DFT results

Crystal	Case	Theory	Remark	Result
extra O atom at an interstitial site near the amorphous ZrO2/amorphous Al2O3 interface	5.1 Å from interface 2 in a-Al2O3, bonded to 2 O for q = +2 and to 3 Al for q = -2	TASK	one site in one model; one charge is only metastable; the glass itself may hold the carrier; the defect moves or rebonds away from this site; its depth differs with its charge; the same calculation in HSE06 missed its lab check	thermodynamic transition level ε(+1/0) relative to the valence band maximum of amorphous ZrO2 0.33 eV
V_O defect in the interface region of a-ZrO2 on a-SiO2	4.0 Å from interface 2 in a-ZrO2, coordinated by 3 Zr	HSE06 hybrid DFT	one site in one model; the glass itself may hold the carrier; this method missed its lab check	thermodynamic transition level ε(0/-1) relative to the valence band maximum of amorphous ZrO2 4.77 eV; separation between the amorphous ZrO2 conduction-band edge and the 0/-1 trap level, E_C − E_t 0.29 eV; thermodynamic transition level ε(0/-1) relative to the valence band maximum of amorphous SiO2 5.30 eV; separation between the amorphous SiO2 conduction-band edge and the 0/-1 trap level, E_C − E_t 2.17 eV